Q: What does r2SCAN give for Mn3Ru (space group No. 225)?
A: The average volume per atom is 14.0 Å³ per atom.

Task: estimate the r2SCAN result for MgRhF7 (space group No. 74).
Answer: average volume per atom 14.4 Å³ per atom

Task: estimate the HSE06 result for Lu3InO6 (space group No. 12).
Answer: average volume per atom 12.8 Å³ per atom

Q: What does PBEsol give for NaCo3O6 (space group No. 8)?
A: The average volume per atom is 11.3 Å³ per atom.

Task: estimate the r2SCAN+rVV10 result for MgIn2F4 (space group No. 139).
Answer: average volume per atom 16.0 Å³ per atom

Q: What does r2SCAN give for CsAg2F5 (space group No. 65)?
A: The average volume per atom is 17.0 Å³ per atom.

Q: What does r2SCAN give for CaRhSi (space group No. 129)?
A: The average volume per atom is 19.6 Å³ per atom.

Task: estimate the r2SCAN+rVV10 result for Sc2InCl3F4 (space group No. 71).
Answer: average volume per atom 22.7 Å³ per atom

Task: estimate the r2SCAN+rVV10 result for K4Li2HgS4 (space group I4/mmm).
Answer: average volume per atom 26.5 Å³ per atom

Q: What does r2SCAN+U give for MgTi2O4 (space group I41/a)?
A: The average volume per atom is 11.2 Å³ per atom.

Q: What does r2SCAN give for Fe4Co5Ge3 (space group No. 156)?
A: The average volume per atom is 11.5 Å³ per atom.

Q: What does r2SCAN give for La3YN4 (space group No. 123)?
A: The average volume per atom is 17.8 Å³ per atom.

Task: estimate the r2SCAN result for Lu2Ru3Cd (space group No. 194).
Answer: average volume per atom 18.3 Å³ per atom

Q: What does r2SCAN give for cementite-type triiron boride?
A: The average volume per atom is 9.9 Å³ per atom.

Task: estimate the r2SCAN+U result for Ni2F5 (space group P-1).
Answer: average volume per atom 11.2 Å³ per atom

Task: estimate the r2SCAN result for Rh3Pt (space group I4/mmm).
Answer: average volume per atom 14.1 Å³ per atom

Q: What does r2SCAN give for RbMnCrS2 (space group No. 66)?
A: The average volume per atom is 22.2 Å³ per atom.

Q: What does r2SCAN+rVV10 give for MgSiPoTe4 (space group No. 82)?
A: The average volume per atom is 32.7 Å³ per atom.

Q: What does r2SCAN give for AcAu2 (space group No. 191)?
A: The average volume per atom is 26.3 Å³ per atom.

Task: estimate the r2SCAN result for NbO2 (niobium dioxide) (space group No. 88).
Answer: average volume per atom 11.7 Å³ per atom

Q: What does r2SCAN give for ordered NiSe1.5S0.5 (space group No. 10)?
A: The average volume per atom is 18.0 Å³ per atom.

Task: estimate the r2SCAN result for Si2(CN2)N2 (space group No. 41).
Answer: average volume per atom 13.2 Å³ per atom

Task: estimate the r2SCAN result for Ba2OsO5 (space group No. 123).
Answer: average volume per atom 16.9 Å³ per atom

Q: What does r2SCAN+U give for Pr2CoTiO6 (space group P21/c)?
A: The average volume per atom is 12.2 Å³ per atom.

Task: estimate the r2SCAN result for Ni2RhB (space group No. 63).
Answer: average volume per atom 10.1 Å³ per atom

Q: What does r2SCAN+U give for Na2CuFeO4 (space group P21/m)?
A: The average volume per atom is 10.3 Å³ per atom.

Task: estimate the r2SCAN result for BaCdBiAs (space group No. 139).
Answer: average volume per atom 30.8 Å³ per atom

Q: What does r2SCAN+U give for Fr2CoO3 (space group No. 8)?
A: The average volume per atom is 23.8 Å³ per atom.

Q: What does r2SCAN+D4 give for BiSb3S6 (space group No. 26)?
A: The average volume per atom is 24.9 Å³ per atom.

Task: estimate the r2SCAN+D4 result for (NS2F2)(BF4) (space group Imm2).
Answer: average volume per atom 15.2 Å³ per atom

Task: estimate the r2SCAN+U result for Pb2MnReO6 (space group I4mm).
Answer: average volume per atom 13.9 Å³ per atom

Q: What does r2SCAN+rVV10 give for MgScTa2N5 (space group Cm)?
A: The average volume per atom is 11.7 Å³ per atom.